Formula  Space group  System  Method  Result
In2AlNSb2  P3m1  at 6 GPa  LDA  mean density of states in a window of roughly ±0.2 eV centred on EF 0.241 states/eV per atom
PbSc2Sb  R-3m  -  HSE06  mean density of states in a window of roughly ±0.2 eV centred on EF 0.357 states/eV per atom; Fermi-surface average of vF 6.334 10⁵ m/s; G_Hill 24.76 GPa; Hill Young's modulus EH 65.89 GPa; C11 91.00 GPa; C12 43.91 GPa